Calculated properties

According to r2SCAN, hydrogen–vacancy complex (one H in V_O) in amorphous InGaZnO₄ quenched at a rate of 3 K ps⁻¹ (charge +1, with H bonded to Zn at 1.66 Å, Zn at 1.69 Å, and 2.65 Å from the nearest O) (remark: a learned potential made the glass; this method's wavenumbers just missed their lab check) has a highest harmonic wavenumber of H of 1494 cm-1 and a Bader charge of H of -0.42 e.
According to transition-state theory on rev-vdW-DF2//r2SCAN+rVV10, the reaction [C2F3O2]* + HfCl4 → Cl* + [C2F3O2]HfCl3 at a full inhibitor layer of CF3COOH (bound by CF3COOH + OH* → C2O2F3* + H2O; 3.4 per nm²) on amorphous SiO₂ with 4.1 OH/nm² (1.45 nm² cell, gas at 10 Pa) (remark: not checked against measurements; an unconfirmed saddle; one patch of a glass that a learned potential made; the slab has a lower form; with estimated vibrations) has a log10 of the net rate per site in s⁻¹, ignoring competing reactions (150 °C) of -9.7, a log10 of the net rate per site in s⁻¹, ignoring competing reactions (250 °C) of -8.0 and a log10 of the net rate per site in s⁻¹, ignoring competing reactions (350 °C) of -6.9.
According to rev-vdW-DF2//r2SCAN+rVV10, the reaction Hf(NMe2)4 → HfC8H24N4(H)* (in which the surface's O-H bond parts, with what it took from the surface in brackets; Hf(NMe2)4 = tetrakis(dimethylamido)hafnium) at a full inhibitor layer of butanethiol (bound by BuSH + OH* → C4H9S* + H2O; 3.3 per nm²), less one molecule per cell, on amorphous HfO₂ with 6.7 OH/nm² (1.19 nm² cell) (remark: not checked against measurements; one patch of a glass that a learned potential made) has a reaction energy (from the separated reactants to the adsorbed products) of -1.73 eV.
At the rev-vdW-DF2 level, cyclo[CCCH(O)CHCH] adsorbed on Ru(10-11) shows a shortest bond from adsorbate O to surface Ru of 2.11 Å, a shortest bond from adsorbate C to surface Ru of 1.97 Å, a O-C bond length within the adsorbate of 1.46 Å, a longest C-H bond length within the adsorbate of 1.11 Å and a longest C-C bond length within the adsorbate of 1.55 Å.